DFT results

| compound | space group | theory | remark | net magnetic moment μ [μB/atom] |
|---|---|---|---|---|
| Co$_{3}$ScB | Pm$\bar{3}$m | r²SCAN | the magnetic order is undecided | 0.22 |
| OsPbO$_{3}$ | P$\bar{1}$ | r²SCAN | - | 0.00 |
| MoTiB | Cmcm | r²SCAN | - | 0.00 |
| RhTlO$_{3}$ | R3c | r²SCAN | - | 0.00 |
| CdMg$_{2}$La | Fm$\bar{3}$m | GGA-PBE | - | 0.00 |
| Th$_{3}$SiP$_{8}$O$_{28}$ | P1 | r²SCAN | - | 0.00 |
| BaLiAs | P$\bar{6}$m2 | r²SCAN+rVV10 | - | 0.00 |
| KAg2As | P4/nmm | r²SCAN | - | 0.00 |
| IrTiP | F$\bar{4}$3m | r²SCAN+rVV10 | - | 0.00 |
| GaZnBa$_{2}$H$_{9}$ | R3 | GGA-PBE | - | 0.00 |
| potassium calcium bromide (KCaBr$_{3}$) | Cmcm | r²SCAN+rVV10 | - | 0.00 |
| Pb$_{3}$AsSe$_{2}$ | P$\bar{3}$m1 | r²SCAN | - | 0.00 |